formula, symmetry, case, method, result, experiment
TlNbSe3, P21/c, -, r2SCAN+rVV10, mass density 6.93 g/cc; E_compound − E_competing phases 16 meV atom⁻¹; cohesive energy per atom 4.21 eV per atom, -
HfZr5N4, C2/m, -, "the Boltzmann equation for a metal (on r2SCAN's electron-phonon coupling, with PBEsol's spin-orbit correction)", "electronic mean free path ℓ at T = 300 K from r²SCAN, with any spin–orbit coupling correction included 3.4 nm; ρ_ph(300 K) from r2SCAN with any SOC correction 55.38 μΩ-cm; electrical resistivity of a square nanowire 8 nm wide at 300 K (r2SCAN, with any SOC correction) 44.0 μΩ-cm; electron momentum relaxation time at 300 K (Drude model) 7.7 fs; resistivity anisotropy ρ_max/ρ_min (r2SCAN, with any spin-orbit correction) 3.19; phonon-limited resistivity at 300 K along the most conductive direction (r2SCAN, with any spin-orbit correction) 33.80 μΩ-cm", -
V3Be7Si2, R3m, -, r²SCAN, V/N 10 A^3/atom, -
Pd2PtAl6, "Immm, orthorhombic", -, r²SCAN, "lowest principal plasma energy 6.85 eV; principal plasma energy ratio ħω_p,mid/ħω_p,max 0.95; total solar absorptance of a smooth, flat surface 16 %; light transmittance τ_v of a layer of thickness 10 nm under daylight illumination 57 %; quasi-static Q_LSPR (−ε_1/ε_2) at 532 nm 3.66; spectral reflectance at 532 nm 85 %", -
HgZn2AsI3, "Pmm2, orthorhombic", -, r2SCAN+rVV10, formation energy from the elements -0.4 eV per atom, -
Ca3Ni2Ga3, "Cmcm, orthorhombic", "(0 1 0) facet, no spin", r²SCAN, E_surf 0.6 J m⁻², -
NbOF3 (niobium oxytrifluoride), "Cc, monoclinic", -, DD-r2SCANH with spin-orbit coupling, excess of the smallest direct bandgap over the fundamental bandgap at the DD-r2SCANH level 0.13 eV, -
Ag4Cl, "Cmcm, orthorhombic", -, r²SCAN, "principal plasma energy ratio ħω_p,mid/ħω_p,max 0.89; total solar absorptance of a smooth, flat surface 40 %; light transmittance τ_v of a layer of thickness 10 nm under daylight illumination 35 %; quasi-static Q_LSPR (−ε_1/ε_2) at 633 nm 0.00; spectral reflectance at 633 nm 65 %; absolute reflectance anisotropy between polarizations at 633 nm 18 points", -
BPH4, P31, -, r2SCAN+rVV10, shear modulus μ 3 GPa; Young modulus 8 GPa, -
pyrochlore yttrium pyrogermanate, -, temperature: 300, r²SCAN, phonon thermal conductivity along the c axis at 300 K from r2SCAN Boltzmann transport calculations 7.62 W/(m K), -
NaBiS2, R-3m, -, r²SCAN, formation energy from the elements -0.9 eV per atom, -
Sm3Ni6Sb5, "P-6, hexagonal", -, r²SCAN, formation energy from the elements -0.7 eV per atom, -
Ba11CdTe4O24, "I41/a, tetragonal", temperature: 300, r2SCAN+rVV10, "lattice thermal conductivity along the most conductive direction at 300 K (BTE, r2SCAN) 1.33 W/(m K); direction-averaged phonon thermal conductivity of the isotopically pure crystal at 300 K from the Boltzmann transport equation with r2SCAN 1.24 W/(m K); proportion of heat-carrying phonon scattering due to four-phonon interactions in an r2SCAN BTE calculation at 300 K 8.9 %; mean free path above which phonons carry half of the heat at 300 K (Boltzmann transport, r²SCAN) 35.1 nm; κ_L along a at 300 K (BTE, r2SCAN) 1.33 W/(m K); κ_ph(300 K) parallel to b from the Peierls–Boltzmann equation at the r²SCAN level 1.33 W/(m K)", -
MoO3, Ama2, -, r2SCAN+rVV10, mass density 3.97 g/cc; E_compound − E_competing phases 88 meV atom⁻¹; cohesive energy per atom 5.64 eV per atom, "MoO3 (molybdite, Pnma): density = 4.71 g/cm³ (299 K, X-ray density); MoO3 (orthorhombic, Pnma): cohesive energy = 2136 kJ/mol, or 5.535 eV per atom (atomization energy at 0 K)"
GaGe2Si4As, I-42m, -, r²SCAN, mass density 3.90 g/cc; E_compound − E_competing phases 120 meV atom⁻¹; cohesive energy per atom 4.01 eV per atom, -
Sn3W4S11, "P-3, trigonal", -, r2SCAN+rVV10, mass density 6.04 g/cc; E_compound − E_competing phases 57 meV atom⁻¹; cohesive energy per atom 5.05 eV per atom, -